{"compound": "L12 Mn3Ge", "space_group": "Pm-3m", "system": "+1.2% uniaxial strain along [001]", "experiment": "unstrained Mn3Ge (D0_22, I4/mmm): saturation moment per atom 0.23 μB (298 K, composition Mn3.4Ge)", "method": "hybrid DFT (HSE06)", "net moment [μB per atom]": 3.21}